DFT results

At the MACE-MPA-0 (machine-learned potential) level, γ-Si₃N₄ (+3% isotropic strain within the (111) plane) shows a strain energy of 38.90 meV atom⁻¹ and a direction-averaged in-plane stress σ_ip (positive for tension) of 22.68 GPa. At the PET-MAD-S 1.6 (machine-learned potential) level, LiAgScAlSe₄ (#40) shows a formation energy per atom of -1.12 eV atom⁻¹. According to r2SCAN meta-GGA, Hf₂Ti₂Cr₃N₇ (#160) (remark: doubtful) has a net spin moment of 0.44 μB per atom. At the HSE06 hybrid DFT level, GaInPAs (Ima2) shows a density of 4.960 g cm⁻³, an average nearest-neighbor distance ⟨d_NN⟩ of 2.456 Å, a cell parameter a of 8.194 Å, a unit cell dimension b of 8.202 Å and a lattice parameter c of 11.57 Å.